| Formula | Case | Theory | Remark | ¹⁷O quadrupolar coupling constant C_Q [MHz] |
|---|---|---|---|---|
| InGaZnO4 quenched into the amorphous state at 270 K ps⁻¹ | O atom (bonded to 4 Zn at 1.89 to 2.10 Å), quenched, defect-free, sample ID 6 | LAK on r2SCAN geometries | such values missed their lab check; a learned potential made the glass | -1.66 |